Compound  Symmetry  Case  Theory  Result
W5Si2B  I4/mcm, #140  -  r²SCAN  magnetization M 0.00 μB/atom
potassium phosphide  P63/mmc, #194  start: r²SCAN  GW (G0W0@r2SCAN)  theoretical E_gap 1.10 eV
Cs3Al2F9  R-3m, #166  -  r²SCAN  ΔHf -3.46 eV atom⁻¹
CaNiC2  Amm2, #38  -  GGA-PBE  magnetization M 0.00 μB/atom